First-principles data

Ge on Al's site next to a vacancy of Al in α-Al2O3 in R-3c (charge 0, spin 1, about C1 symmetry, nucleus: Al with 6 O at 1.82 to 1.99 Å, 1.94 Å from the atom with the most spin) was studied in PBEsol on HSE06 geometries (remark: the ground state is unsure), where its quadrupole coupling eQVzz/h of ²⁷Al equals 3.46 MHz and its net spin on the atom (in its Voronoi cell) equals -0.003 electrons.
a ligand-exchange intermediate for B(CH₃)₃(g) + BH₃(g) → BH(CH₃)₂(g) + BH₂CH₃(g) (singlet, with both the old and the new bonds) was studied in r²SCAN-D4//ωB97X-D3(BJ) (remark: not checked against measurements), where its enthalpy at 298 K relative to the separated reactants equals -87.5 kJ/mol.